First-principles data

1. Sn3AuTe4 (space group R3m, no. 160): r²SCAN density of states within about 0.4 eV of the Fermi energy 0.363 states/eV per atom
2. 1T-NbS2, substitutional oxygen on the sulfur site, 1 in 18: r2SCAN+rVV10 density of states within about 0.4 eV of the Fermi energy 0.459 states/eV per atom
3. NiPdHf2Si4 (space group Pm, no. 6), neutral nickel-on-palladium antisite defect, 32-atom cell: HISS density of states within about 0.4 eV of the Fermi energy 0.350 states/eV per atom
4. ZnPdMgBa (space group R3m, no. 160), substitutional cadmium on the magnesium site, 1 in 8: r2SCAN+D3(BJ) density of states within about 0.4 eV of the Fermi energy 0.520 states/eV per atom
5. rhombohedral NiLaO3: r²SCAN density of states within about 0.4 eV of the Fermi energy 0.116 states/eV per atom, spin polarization near the Fermi level 92.81 %, maximum atom-resolved spin moment 1.006 Bohr magnetons
6. AuIr2La3Mg3 (space group P31m, no. 157), neutral interstitial magnesium, 27-atom cell: PBEsol density of states within about 0.4 eV of the Fermi energy 0.633 states/eV per atom
7. GaZr2Hf2Si (space group C2, no. 5): WC density of states within about 0.4 eV of the Fermi energy 0.839 states/eV per atom
8. Ta3Si2 (space group P4/mbm, no. 127): rSCAN density of states within about 0.4 eV of the Fermi energy 0.513 states/eV per atom
9. LaNiSb2 (space group P4/nmm), neutral Sb interstitial, 32-atom cell: r²SCAN density of states within about 0.4 eV of the Fermi energy 0.474 states/eV per atom
10. Pt2Si3 (space group P6_3/mmc, no. 194): v2-sregTM density of states within about 0.4 eV of the Fermi energy 0.278 states/eV per atom
11. AuPd3Ca2 (space group R-3m, no. 166): LDA density of states within about 0.4 eV of the Fermi energy 0.457 states/eV per atom
12. BiTi2Hf2Sb (space group I4mm, no. 107), substitutional gallium on the antimony site, 1 in 5: HSE06 density of states within about 0.4 eV of the Fermi energy 0.498 states/eV per atom
13. In3Pd4MgBa2 (space group P-4m2, no. 115), neutral magnesium-on-palladium antisite defect (site 1 of 3), 30-atom cell: r2SCAN+D3(BJ) density of states within about 0.4 eV of the Fermi energy 0.542 states/eV per atom
14. GaRu4Zr3 (space group R-3m, no. 166): HSE06 density of states within about 0.4 eV of the Fermi energy 0.322 states/eV per atom
15. Zn8LaMg4 (space group C2/m, no. 12), substitutional cadmium on the magnesium site, 1 in 8: vdW-DF density of states within about 0.4 eV of the Fermi energy 0.292 states/eV per atom
16. Ti8CN3 (space group P-4m2, no. 115): LDA density of states within about 0.4 eV of the Fermi energy 0.558 states/eV per atom
17. Hf4ScN5 (space group R-3m, no. 166), neutral nitrogen-site vacancy (site 2 of 3), 30-atom cell: r2SCAN+D3(BJ)-ATM+SOC density of states within about 0.4 eV of the Fermi energy 0.275 states/eV per atom
18. In2Ru2LaB (space group P4/mmm, no. 123), substitutional carbon on the boron site, 1 in 4: r2SCAN+SOC density of states within about 0.4 eV of the Fermi energy 0.377 states/eV per atom
19. Ti3S4Se2 (space group P3m1), Te substituting for Se (site 2 of 2), 1 in 8: rVV10 density of states within about 0.4 eV of the Fermi energy 0.339 states/eV per atom
20. TlHg2WF6 (space group Immm, no. 71), substitutional oxygen on the fluorine site (site 1 of 2), 1 in 18: HSE06 density of states within about 0.4 eV of the Fermi energy 0.242 states/eV per atom
21. GaCo2Cr (space group Fm-3m, no. 225): LDA density of states within about 0.4 eV of the Fermi energy 1.086 states/eV per atom, spin polarization near the Fermi level 72.93 %, maximum atom-resolved spin moment 1.472 Bohr magnetons
22. Cu2Sb-type MnAlGe (space group P4/nmm), Si substituting for Mn, 25% Si: AM05 density of states within about 0.4 eV of the Fermi energy 0.611 states/eV per atom, spin polarization near the Fermi level -41.87 %, total magnetic moment per cell 3.167 Bohr magnetons, maximum atom-resolved spin moment 1.596 Bohr magnetons
23. WGe2 (space group Pnma, no. 62): r²SCAN density of states within about 0.4 eV of the Fermi energy 0.123 states/eV per atom
24. Ni4YSb2 (space group P4_2/mnm, no. 136), neutral antimony-site vacancy, 28-atom cell: PBEsol density of states within about 0.4 eV of the Fermi energy 0.811 states/eV per atom